First-principles data

Formula & Case & Theory & Remark & Result \\
\hline
amorphous form of GaF$_{3}$ & ligand transfer F* + Sn(acac)2 → acac* + SnF(acac), which hands acac to a top Ga atom (originally bonded to 5 F), 1.39 nm² slab cell & HSE06-D3(BJ)//r²SCAN+rVV10 & r2SCAN+rVV10 missed its lab check on barriers; a lower path may exist; one site of one small amorphous model & activation barrier (from the adsorbed state) 0.73 eV; transition-state energy (relative to the separated reactants) -0.94 eV; reverse barrier (from the adsorbed products) 1.19 eV \\
Si(100)-(2×1):H with one H per dimer atom & etch step (*Si)2(*SiH)Si• + SF4(g) → (*Si)2(*SiH)SiF + SF3(g) (the dangling bond taking F from SF4), A$_{cell}$ = 1.18 nm² & rev-vdW-DF2//r²SCAN+rVV10 & r2SCAN+rVV10 missed its lab check on barriers; semilocal DFT tends to lower or remove radicals' barriers & activation barrier (from the adsorbed state) 0.32 eV; transition-state energy (relative to the separated reactants) -0.27 eV; reverse barrier (from the adsorbed products) 1.78 eV \\
2×2 adatom structure of clean Ge(111) & reaction Sb(CH3)3(g) → Sb(CH3)2* + CH3* (dissociative adsorption; Sb(CH3)2 goes to the Ge adatom and CH3 to the Ge rest atom) at an adatom and the nearest rest atom (bare Ge and bare Ge), in-plane supercell area 1.66 nm² & r²SCAN+rVV10 & this method missed its lab check on barriers; a higher saddle may lie on the way; a spin crossing wasn't calculated; its electronic state is in doubt & activation barrier (from the adsorbed state) 1.34 eV; transition-state energy (relative to the separated reactants) 0.52 eV; reverse barrier 2.15 eV; overall barrier (largest rise from any state to a later one) 1.34 eV \\
a-SiO$_{2}$ with 4.1 surface OH sites per nm² & etch step (*O)3SiF + CF2(g) → (*O)2SiF-CF2-*O (CF2 inserting into the Si-O back bond), before the step the site Si has bonds of 1.58 (to F) and 1.60, 1.61 and 1.63 Å (to O), of which the 1.60 Å one breaks, 1.45 nm² slab cell & r²SCAN+rVV10 & this method missed its lab check on barriers; one patch of a glass that a learned potential made; one site of one small amorphous model; the reference surface relaxed to a lower form; the surface is metastable, as it has a lower form & activation barrier (from the adsorbed state) 0.55 eV; transition-state energy (relative to the separated reactants) 0.32 eV; reverse barrier 0.78 eV; overall barrier (largest rise from any state to a later one) 0.55 eV \\
bare anatase TiO2(101) & reaction AlMe2* → AlMe* + Me* (further dissociation; following AlMe3 → AlMe2* + Me*; the grafted Al is bonded to two O of the surface), 1.16 nm² cell & HSE06-D3(BJ)//r²SCAN+rVV10 & not checked against measurements & activation barrier 0.59 eV; reverse barrier 0.12 eV \\
β-phase Si$_{3}$N$_{4}$ (10-10) surface functionalized with NH$_{2}$ at 4.5 groups/nm² and NH at 4.5 groups/nm² & etch step (*N)SiF3 + H2O(g) → *NH + SiF3(OH)(g) (H2O breaking the last Si-N back bond; once the site has reacted with 2 HF; the site also has a dative bond to *NH2), A$_{cell}$ = 1.32 nm² & HSE06-D3(BJ)//r²SCAN+rVV10 & r2SCAN+rVV10 missed its lab check on barriers; a higher saddle may lie on the way & activation barrier (from the adsorbed state) 0.90 eV; transition-state energy (relative to the separated reactants) 0.28 eV \\
hydrogenated amorphous Si network (H$_{12}$Si$_{108}$) in which 10% of the atoms are H & reaction Si-Si + HCl → Si-Cl + H-Si of one molecule with one Si-Si bond, single site chosen for low TS energy: bond length 2.29 Å, attacked Si bound to 4 Si, leaving Si bound to 4 Si at 62°, 111° and 138° to the reacting bond & r²SCAN+rVV10 & barely checked against measurements; a learned potential made the glass; probably about 0.2 eV too low, to judge by coupled cluster on molecules; the attacked bond doesn't fully break & activation barrier (from the molecule's lowest state beside the bond) 0.11 eV \\
hydroxylated α-Al$_{2}$O$_{3}$(0001) surface bearing 15.3 bridging OH per nm² & reaction O-H* + P(NMe2)3 → O-P(NMe2)2* + HNMe2 (first ligand exchange), A$_{cell}$ = 1.37 nm² & HSE06-D3(BJ)//r²SCAN+rVV10 & r2SCAN+rVV10 missed its lab check on barriers; a lower path may exist & activation barrier (from the adsorbed state) 2.45 eV; transition-state energy (relative to the separated reactants) 1.48 eV; reverse barrier (from the adsorbed products) 2.67 eV; overall barrier (largest rise from any state to a later one, desorption included) 2.45 eV \\